Task: estimate the transition-state theory on HSE06-D3(BJ)//r²SCAN+rVV10 result for the reaction [C4H9S]* + MoO2Cl2 → Cl* + [C4H9S]MoO2Cl at a full inhibitor layer of butanethiol (bound by BuSH + F* → C4H9S* + HF; 4.2 per nm²) on non-crystalline HfO2 with an areal fluorine density of 6.7 atoms nm⁻² (1.19 nm² supercell, gas pressure 10 Pa) (remark: not checked against measurements; an unconfirmed saddle; one patch of a glass that a learned potential made; the slab has a lower form; with estimated vibrations).
Answer: base-10 logarithm of the per-site net rate in s⁻¹ at 250 °C, assuming no competing reactions 1.2, base-10 logarithm of the per-site net rate in s⁻¹ at 400 °C, assuming no competing reactions 2.2 and base-10 logarithm of the per-site net rate in s⁻¹ at 550 °C, assuming no competing reactions 2.8

Task: estimate the r²SCAN+rVV10 result for bis(ethylcyclopentadienyl)ruthenium adsorbed on a full inhibitor layer of 1,2-ethanedithiol (bound by ethanedithiol → C2H5S2* + ½ H2; 3.4 per nm²) on TiN (100), bare (1.78 nm² surface unit cell) (remark: not checked against measurements; the reference layer relaxed to a lower form).
Answer: molecular E_ads, negative for exothermic adsorption -0.87 eV

Q: What does transition-state theory on rev-vdW-DF2//r²SCAN+rVV10 give for the reaction Hf(NMe2)4 → Hf(NMe2)3* + NMe2* (Hf(NMe2)4 = tetrakis(dimethylamido)hafnium) at a full inhibitor layer of diethyl disulfide (bound by Et2S2 → 2 C2H5S*; 2.5 per nm²), less one molecule per cell, on clean Ru(0001) (1.57 nm² supercell, gas pressure 10 Pa) (remark: not checked against measurements; with estimated vibrations)?
A: The log10 of the forward rate constant from the adsorbed state (s⁻¹) at 250 °C is 7.2.

Q: What does transition-state theory on rev-vdW-DF2//r²SCAN+rVV10 give for the reaction O-[C3H9Si]* + Cu(dmap)2 → O-Cu(dmap)* + [C3H9Si]dmap (Cu(dmap)2 = bis(1-dimethylamino-2-propoxo)copper) at a full inhibitor layer of (dimethylamino)trimethylsilane (bound by SiMe3(NMe2) + H* → SiC3H9* + C2H7N; 2.8 per nm²), less one molecule per cell, on a-SiO2 slab with 4.1 surface OH per nm² (1.45 nm² supercell, gas pressure 10 Pa) (remark: not checked against measurements; an unconfirmed saddle; one patch of a glass that a learned potential made; the slab has a lower form; with estimated vibrations)?
A: The base-10 logarithm of the per-site net rate in s⁻¹ at 150 °C, assuming no competing reactions is -19.6, the base-10 logarithm of the per-site net rate in s⁻¹ at 250 °C, assuming no competing reactions is -16.5 and the base-10 logarithm of the per-site net rate in s⁻¹ at 350 °C, assuming no competing reactions is -14.4.

Task: estimate the optB88-vdW//r²SCAN+rVV10 result for the reaction HfCp(OMe)3 → C8H13HfO3* + H* (by C-H scission; HfCp(OMe)3 = (cyclopentadienyl)trimethoxohafnium) at a full inhibitor layer of butanethiol (bound by BuSH → C4H9S* + ½ H2; 6.1 per nm²) on clean W(110) (1.48 nm² surface unit cell) (remark: not checked against measurements; from a constrained structure, not a true saddle; the inhibitors move aside, over an unknown barrier).
Answer: transition-state energy relative to the separated reactants 5.49 eV, activation energy from the adsorbed state 6.08 eV and TS energy on the inhibited surface relative to that on the uninhibited surface, each at its best site 7.92 eV

Q: What does r²SCAN+rVV10 give for the reaction Ru(tmm)(CO)3 → Ru(tmm)(CO)2* + CO* (Ru(tmm)(CO)3 = tricarbonyl(trimethylenemethane)ruthenium) on clean Cu(100) (1.01 nm² surface unit cell)?
A: The transition-state Bader charge of the reacting Cu atom is 0.16 e, the transition-state Bader charge of the reacting Ru atom is 0.58 e and the transition-state Bader charge of the reacting C atom is 0.80 e.